Calculated properties

- orthorhombic intermetallic Pt₂Al (Pnma), substitutional tin on the platinum site (site 1 of 2), 1/16 substitution: DFT-r2SCAN unit cell dimension a 5.411 Å, unit-cell parameter b 4.108 Å, unit-cell edge length c 8.041 Å, mean distance between the dopant and its 13 nearest neighbours 2.867 Å, ΔV/V (per-atom volumes) 2.075 %
- orthorhombic CaMgS₂ (calcium magnesium sulfide) (Pmmn): DFT-r2SCAN unit cell dimension a 3.848 Å, unit-cell parameter b 4.884 Å, unit-cell edge length c 9.160 Å, calculated density 2.479 g/cm³, average nearest-neighbor distance ⟨dNN⟩ 2.521 Å, average distance from Mg to its 5 nearest neighbors 2.480 Å
- tetragonal intermetallic LaGa₆Al (P4/mmm), substitutional tin on the gallium site (next to 2 Al and 3 Ga), 1/24 substitution: DFT-r2SCAN unit cell dimension a 4.711 Å, unit-cell edge length c 7.337 Å, mean distance between the dopant and its 5 nearest neighbours 2.767 Å, ΔV/V (per-atom volumes) 1.902 %
- trigonal Li₂CrO₂F (P3̄m1): DFT-r2SCAN (remark: not the ground state) unit cell dimension a 2.904 Å, unit-cell edge length c 7.047 Å
- Zr2Pt2GaBi (I-42d): DFT-r2SCAN unit cell dimension a 6.359 Å, unit-cell edge length c 12.67 Å, calculated density 11.04 g/cm³, average nearest-neighbor distance ⟨dNN⟩ 2.685 Å, shortest interatomic contact 2.651 Å
- orthorhombic intermetallic Y₃Pd₄Ga₄ (Immm): DFT-r2SCAN unit cell dimension a 4.162 Å, unit-cell parameter b 7.047 Å, unit-cell edge length c 14.21 Å, calculated density 7.739 g/cm³, average nearest-neighbor distance ⟨dNN⟩ 2.687 Å, average distance from Pd to its 6 nearest neighbors 2.716 Å
- tetragonal intermetallic Ta₂MoCo₉ (P4/mmm), substitutional copper on the cobalt site (site 3 of 4), 1/36 substitution: DFT-r2SCAN unit cell dimension a 3.597 Å, unit-cell edge length c 10.71 Å, mean distance between the dopant and its 12 nearest neighbours 2.570 Å, ΔV/V (per-atom volumes) 0.298 %
- monoclinic In₇GaTe₂Se₆ (Pm): r2SCAN+D3(BJ) unit cell dimension a 7.050 Å, unit-cell parameter b 4.065 Å, unit-cell edge length c 16.99 Å
- Cs3ZnH5 (I4/mcm), Hg substituting for Zn, 1 in 4: DFT-r2SCAN unit cell dimension a 8.287 Å, unit-cell edge length c 12.32 Å, mean distance between the dopant and its 4 nearest neighbours 1.801 Å, ΔV/V (per-atom volumes) 1.879 %
- Ti3Zn3N (Fd-3m), Zr substituting for Ti, 1 in 12: DFT-r2SCAN unit cell dimension a 11.46 Å, mean distance between the dopant and its 2 nearest neighbours 2.223 Å, ΔV/V (per-atom volumes) 1.740 %
- MgHg3Te4 (Pmn21): DFT-HSE06 unit cell dimension a 9.236 Å, unit-cell parameter b 7.993 Å, unit-cell edge length c 7.578 Å
- tetragonal V₄GaSi (vanadium gallium silicide) (P4/mmm): DFT-r2SCAN unit cell dimension a 3.127 Å, unit-cell edge length c 8.154 Å, calculated density 6.281 g/cm³, average nearest-neighbor distance ⟨dNN⟩ 2.568 Å, average distance from Si to its 14 nearest neighbors 2.744 Å